First-principles data

Q: What does MACE-MPA-0 (machine-learned potential) give for Zn2GaSc3O8 (R-3m)?
A: The Voigt–Reuss–Hill shear modulus is 70.01 GPa, the polycrystalline Young's modulus (Hill) is 183.6 GPa, the elastic constant C11 is 273.4 GPa, the elastic constant C12 is 118.0 GPa, the elastic constant C13 is 102.7 GPa and the elastic constant C33 is 267.2 GPa.

Task: estimate the SevenNet-l3i5+D3(BJ) (machine-learned potential) result for CaMg₂Sb₂ (P3̄m1, #164) (on the lattice of CaMg2Bi2).
Answer: Voigt–Reuss–Hill shear modulus 17.51 GPa, polycrystalline Young's modulus (Hill) 44.76 GPa, elastic constant C11 58.28 GPa, elastic constant C12 25.83 GPa, elastic constant C13 19.67 GPa and elastic constant C33 55.86 GPa

Task: estimate the PET-MAD-S 1.6 (machine-learned potential) result for Ta3VSe10 (P-4).
Answer: Voigt–Reuss–Hill shear modulus 18.22 GPa, polycrystalline Young's modulus (Hill) 44.83 GPa, elastic constant C11 69.47 GPa, elastic constant C12 17.01 GPa, elastic constant C13 17.32 GPa and elastic constant C33 28.87 GPa

Q: What does Stillinger-Weber (force field) give for Zn₂Hg₂SeTe₃ (Pmm2, #25)?
A: The Voigt–Reuss–Hill shear modulus is 17.92 GPa and the polycrystalline Young's modulus (Hill) is 48.04 GPa.

Task: estimate the PET-OMAD-S (machine-learned potential) result for Sc3GaSi (Pm-3m).
Answer: Voigt–Reuss–Hill shear modulus 39.21 GPa, polycrystalline Young's modulus (Hill) 96.58 GPa, elastic constant C11 175.0 GPa, elastic constant C12 2.47 GPa, elastic constant C44 21.65 GPa and Hill-averaged Poisson ratio 0.232

Measurements on ZnSe (F-43m) find a shear modulus of 28.5 GPa (polycrystal), a Young's modulus of 67.2 GPa (cubic), a Poisson's ratio of 0.28 (zinc blende), a longitudinal speed of sound of 4.58 km/s and a transverse speed of sound of 2.46 km/s.
Task: estimate the SevenNet-0+D3(BJ) (machine-learned potential) result for zinc-blende ZnSe (F4̄3m, #216).
Answer: Voigt–Reuss–Hill shear modulus 22.47 GPa, polycrystalline Young's modulus (Hill) 60.47 GPa, energy difference ΔE with respect to the wurtzite phase -4.11 meV/atom, Hill-averaged Poisson ratio 0.346, polycrystalline longitudinal elastic wave velocity vl 4.252 km s⁻¹ and vt (polycrystal) 2.064 km s⁻¹

Task: estimate the PBEsol result for Y₂AlN₃ (P3̄m1, #164) (at 10 GPa).
Answer: Voigt–Reuss–Hill shear modulus 121.9 GPa, polycrystalline Young's modulus (Hill) 310.2 GPa, elastic constant C11 376.8 GPa, elastic constant C12 161.3 GPa and elastic constant C13 135.5 GPa

Task: estimate the MACE-MPA-0 (machine-learned potential) result for B₂NP (P3m1, #156).
Answer: Voigt–Reuss–Hill shear modulus 91.62 GPa, polycrystalline Young's modulus (Hill) 236.3 GPa, elastic constant C11 278.7 GPa, elastic constant C12 108.9 GPa, elastic constant C13 120.5 GPa and elastic constant C33 483.9 GPa

Task: estimate the PBEsol result for HfTiSe4 (Pc).
Answer: Voigt–Reuss–Hill shear modulus 29.17 GPa, polycrystalline Young's modulus (Hill) 75.92 GPa, Hill-averaged Poisson ratio 0.301, polycrystalline longitudinal elastic wave velocity vl 3.887 km s⁻¹ and vt (polycrystal) 2.073 km s⁻¹

Task: estimate the PET-MAD-S 1.6 (machine-learned potential) result for HfZrB2 (Pmc21).
Answer: Voigt–Reuss–Hill shear modulus 134.2 GPa, polycrystalline Young's modulus (Hill) 313.0 GPa, Hill-averaged Poisson ratio 0.166, polycrystalline longitudinal elastic wave velocity vl 6.055 km s⁻¹, vt (polycrystal) 3.833 km s⁻¹ and θD from elastic constants 530.7 K

Q: What does EAM (force field) give for MoAg (Pm3̄m, #221) (remark: doubtful: the cell is unstable against strain in DFT)?
A: The Voigt–Reuss–Hill shear modulus is 78.68 GPa, the polycrystalline Young's modulus (Hill) is 210.7 GPa, the elastic constant C11 is 291.5 GPa, the elastic constant C12 is 181.8 GPa, the elastic constant C44 is 100.2 GPa and the Hill-averaged Poisson ratio is 0.339.

Task: estimate the PET-OMat-S (machine-learned potential) result for Ti3Co3Ge2Si (P-62m).
Answer: Voigt–Reuss–Hill shear modulus 83.14 GPa, polycrystalline Young's modulus (Hill) 214.1 GPa, elastic constant C11 264.2 GPa, elastic constant C12 107.8 GPa, elastic constant C13 129.3 GPa and elastic constant C33 252.9 GPa

Q: What does MACE-MPA-0 (machine-learned potential) give for HfMnB (P-62m)?
A: The Voigt–Reuss–Hill shear modulus is 126.2 GPa, the polycrystalline Young's modulus (Hill) is 319.9 GPa, the elastic constant C11 is 408.9 GPa, the elastic constant C12 is 159.1 GPa, the elastic constant C13 is 151.5 GPa and the elastic constant C33 is 330.4 GPa.

In the lab, Cu (Fm-3m) shows a shear modulus of 45 GPa (291 K), a Young's modulus of 129.8 GPa (isotropic), a C11 of 169 GPa (fcc), a C12 of 122.5 GPa (fcc, single crystal, listed beside 0 K calculations), a C44 of 75.3 GPa (fcc, single crystal, 298 K) and a Poisson's ratio of 0.36 (commercially pure).
Task: estimate the PET-OMat-S (machine-learned potential) result for fcc copper.
Answer: Voigt–Reuss–Hill shear modulus 48.92 GPa, polycrystalline Young's modulus (Hill) 131.9 GPa, elastic constant C11 177.9 GPa, elastic constant C12 128.9 GPa, elastic constant C44 77.52 GPa and Hill-averaged Poisson ratio 0.349

Task: estimate the MACE-MPA-0 (machine-learned potential) result for La₂Au₄AgPb (R3̄m, #166).
Answer: Voigt–Reuss–Hill shear modulus 11.78 GPa, polycrystalline Young's modulus (Hill) 33.38 GPa, elastic constant C11 86.65 GPa, elastic constant C12 60.26 GPa, elastic constant C13 54.79 GPa and elastic constant C33 93.29 GPa

Q: What does SevenNet-0 (machine-learned potential) give for Ga₂AlP₂Sb (P3m1, #156) (on the lattice of Ga2AlAs2Sb)?
A: The Voigt–Reuss–Hill shear modulus is 24.13 GPa, the polycrystalline Young's modulus (Hill) is 58.24 GPa, the elastic constant C11 is 67.04 GPa, the elastic constant C12 is 17.58 GPa, the elastic constant C13 is 14.57 GPa and the elastic constant C33 is 70.26 GPa.

Q: What does SevenNet-l3i5 (machine-learned potential) give for L12 ScIn₃?
A: The Voigt–Reuss–Hill shear modulus is 13.51 GPa, the polycrystalline Young's modulus (Hill) is 37.63 GPa, the elastic constant C11 is 76.96 GPa, the elastic constant C12 is 49.12 GPa, the elastic constant C44 is 13.25 GPa and the Hill-averaged Poisson ratio is 0.393.

Q: What does PET-OMat-S (machine-learned potential) give for CoAg₃Cu₂ (P4mm, #99)?
A: The Voigt–Reuss–Hill shear modulus is 32.94 GPa, the polycrystalline Young's modulus (Hill) is 90.05 GPa, the elastic constant C11 is 164.3 GPa, the elastic constant C12 is 73.42 GPa, the elastic constant C13 is 103.7 GPa and the elastic constant C33 is 124.3 GPa.

Q: What does MACE-MPA-0 (machine-learned potential) give for LaGdCuO4 (I4mm)?
A: The Voigt–Reuss–Hill shear modulus is 56.46 GPa, the polycrystalline Young's modulus (Hill) is 148.7 GPa, the elastic constant C11 is 240.0 GPa, the elastic constant C12 is 132.8 GPa, the elastic constant C13 is 70.25 GPa and the elastic constant C33 is 209.8 GPa.

Q: What does SevenNet-l3i5+D3(BJ) (machine-learned potential) give for In₂AlN₃ (Immm, #71)?
A: The Voigt–Reuss–Hill shear modulus is 94.57 GPa and the polycrystalline Young's modulus (Hill) is 246.6 GPa.

Q: What does EAM (force field) give for AuAgCu2 (P4/mmm)?
A: The Voigt–Reuss–Hill shear modulus is 28.18 GPa, the polycrystalline Young's modulus (Hill) is 78.67 GPa, the elastic constant C11 is 174.4 GPa, the elastic constant C12 is 101.4 GPa, the elastic constant C13 is 123.3 GPa and the elastic constant C33 is 122.1 GPa.

Q: What does rev-vdW-DF2 give for CdCl2-type nickelous chloride?
A: The Voigt–Reuss–Hill shear modulus is 16.72 GPa, the polycrystalline Young's modulus (Hill) is 42.70 GPa, the elastic constant C11 is 99.25 GPa, the elastic constant C12 is 29.32 GPa, the elastic constant C13 is 11.13 GPa and the elastic constant C33 is 32.96 GPa.

Measurements on Ge (Fd-3m) find a shear modulus of 54.6 GPa, a Young's modulus of 131.6 GPa (isotropic aggregate from single-crystal elastic data), a C11 of 128.53 GPa (single crystal, 293 K, high purity), a C44 of 66.66 GPa (single crystal, 298 K), a Poisson's ratio of 0.278 (cubic) and a Knoop hardness of 800 kgf/mm² (diamond, 298 K).
Q: What does PBEsol give for germanium-I?
A: The Voigt–Reuss–Hill shear modulus is 46.38 GPa, the polycrystalline Young's modulus (Hill) is 113.8 GPa, the elastic constant C11 is 111.3 GPa, the elastic constant C44 is 60.25 GPa, the Hill-averaged Poisson ratio is 0.227 and the HV (empirical estimate) is 7.004 GPa.

Task: estimate the SevenNet-0 (machine-learned potential) result for Mg3N2O8 (P21/c).
Answer: Voigt–Reuss–Hill shear modulus 39.04 GPa, polycrystalline Young's modulus (Hill) 99.54 GPa, Hill-averaged Poisson ratio 0.275, polycrystalline longitudinal elastic wave velocity vl 6.910 km s⁻¹, vt (polycrystal) 3.849 km s⁻¹ and θD from elastic constants 572.1 K

In the lab, Si (Fd-3m) shows a shear modulus of 68.1 GPa (isotropic-solid value). In the lab, Si (phase not stated) shows a Young's modulus of 160 GPa (polycrystal, microscale structure).
Q: What does Tersoff (force field) give for hexagonal diamond elemental silicon?
A: The Voigt–Reuss–Hill shear modulus is 51.96 GPa, the polycrystalline Young's modulus (Hill) is 132.4 GPa, the elastic constant C11 is 172.3 GPa, the elastic constant C12 is 69.26 GPa, the elastic constant C13 is 51.78 GPa and the elastic constant C33 is 189.8 GPa.

Q: What does PBE give for rock-salt indium mononitride (on the lattice of ScN)?
A: The Voigt–Reuss–Hill shear modulus is 136.7 GPa, the polycrystalline Young's modulus (Hill) is 352.3 GPa, the elastic constant C11 is 465.7 GPa, the elastic constant C12 is 183.3 GPa and the elastic constant C44 is 133.9 GPa.

Q: What does SevenNet-0 (machine-learned potential) give for InAl₃O₆ (Cm, #8)?
A: The Voigt–Reuss–Hill shear modulus is 67.32 GPa, the polycrystalline Young's modulus (Hill) is 176.3 GPa, the Hill-averaged Poisson ratio is 0.310, the polycrystalline longitudinal elastic wave velocity vl is 7.402 km s⁻¹, the vt (polycrystal) is 3.887 km s⁻¹ and the θD from elastic constants is 584.2 K.

Task: estimate the PET-OMat-S (machine-learned potential) result for Fe₃Co₂Mn (P4/mmm, #123).
Answer: Voigt–Reuss–Hill shear modulus 86.02 GPa, polycrystalline Young's modulus (Hill) 224.6 GPa, elastic constant C11 265.0 GPa, elastic constant C12 164.9 GPa, elastic constant C13 153.4 GPa and elastic constant C33 261.2 GPa

Q: What does SevenNet-0 (machine-learned potential) give for GeSi₄C₄Sn (R3m, #160)?
A: The Voigt–Reuss–Hill shear modulus is 64.83 GPa, the polycrystalline Young's modulus (Hill) is 169.6 GPa, the elastic constant C11 is 248.0 GPa, the elastic constant C12 is 97.90 GPa, the elastic constant C13 is 94.69 GPa and the elastic constant C33 is 255.0 GPa.

Q: What does SevenNet-l3i5 (machine-learned potential) give for Hg₆Sb₃As (R3̄m, #166)?
A: The Voigt–Reuss–Hill shear modulus is 3.55 GPa, the polycrystalline Young's modulus (Hill) is 10.32 GPa, the elastic constant C11 is 37.60 GPa, the elastic constant C12 is 31.63 GPa, the elastic constant C13 is 33.43 GPa and the elastic constant C33 is 51.10 GPa.

Q: What does MACE-MPA-0 (machine-learned potential) give for SmHfSi (I4/mmm)?
A: The Voigt–Reuss–Hill shear modulus is 39.55 GPa, the polycrystalline Young's modulus (Hill) is 101.0 GPa, the elastic constant C11 is 110.6 GPa, the elastic constant C12 is 68.81 GPa, the elastic constant C13 is 46.96 GPa and the elastic constant C33 is 132.7 GPa.

Q: What does PET-OMAD-S (machine-learned potential) give for Sn2SbI (P-6m2)?
A: The Voigt–Reuss–Hill shear modulus is 16.02 GPa, the polycrystalline Young's modulus (Hill) is 41.49 GPa, the elastic constant C11 is 45.35 GPa, the elastic constant C12 is 21.09 GPa, the elastic constant C13 is 28.30 GPa and the elastic constant C33 is 65.75 GPa.